Crystal & Symmetry & System & Functional & Result \\
\hline
tetragonal YZrN₂ & P4/mmm, tetragonal & point defect Ti_Y, substitution level 1/8 & PBEsol & N(E) within ~0.4 eV of EF 0.266 states/eV per atom \\
trigonal RuCu₃Al₆ & P3m1, trigonal & point defect Pb_Al (site 1 of 6), substitution level 1/18 & HSE06 & N(E) within ~0.4 eV of EF 0.176 states/eV per atom \\
orthorhombic AgCu₂Al & Pmmn, orthorhombic & (100) slab, 6.4 Å thick film & PBEsol & specific surface energy 1.38 J/m^2 \\
Mn3Ir5 & Cmmm & Cu substituting for Mn (next to 10 Ir and 2 Mn), 1 in 12 & r²SCAN & ΔE_sub 1.22 eV \\
tetragonal Ti₄NiGe₃ & I4/mcm, tetragonal & - & PET-OMat-S (machine-learned potential) & mean atomic volume 15.2 Å3/atom \\
Nb4RuIrCo6 & P2/m & - & EV93 & N(E) within ~0.4 eV of EF 1.498 states/eV per atom \\
tetragonal Hg₃ZnTe₄ & I4̄2m, tetragonal & (100) slab, 9.6 Å thick film & r²SCAN & specific surface energy 0.39 J/m^2 \\
tetragonal LaAg₂Al₂ & I4/mmm, tetragonal & (100) slab, 6.7 Å thick film & MACE-MPA-0 (machine-learned potential) & specific surface energy 0.98 J/m^2 \\
orthorhombic Ba₂SnBi₂ & Immm, orthorhombic & (001) slab, 10.2 Å thick film & MGGAC & N(E) within ~0.2 eV of EF 0.377 states/eV per atom \\
trigonal BaOsCoO₆ & P312, trigonal & point defect Osᵢ⁰, supercell size: 27 atoms & r²SCAN & calculated HOMO-LUMO energy gap ΔEHL 0.000 eV \\
Pb2SeTe & R3m & (11-20) surface, 6.5 Å film & SOGGA & specific surface energy 0.36 J/m^2 \\
tetragonal CuGa₂AsSe₂ & I4̄m2, tetragonal & point defect Cl_Se, substitution level 1/10 & HSE06 & calculated largest eigenvalue gap in the neighborhood of the Fermi level 0.780 eV; calculated HOMO-LUMO energy gap ΔEHL 0.000 eV \\
tetragonal TiPtAu & I4mm, tetragonal & (110) slab, 11.8 Å thick film & PBEsol & specific surface energy 1.62 J/m^2 \\
hexagonal FrZnAs & P6̄m2, hexagonal & point defect In_Zn, substitution level 1/12 & r2SCAN+rVV10 & ΔE_sub 0.81 eV \\
RbNaCdSe2 & Cccm & - & vdW-DF-cx & mean atomic volume 30.0 Å3/atom \\
Mg3PtAl3Ge2 & P-62m & Sb substituting for Ge, 1 in 6 & r²SCAN & N(E) within ~0.4 eV of EF 0.148 states/eV per atom \\